crystal; symmetry; theory; incompressibility [GPa]
Ga2Al2BiSb3; C2; PET-MAD-S 1.6 (machine-learned potential); 48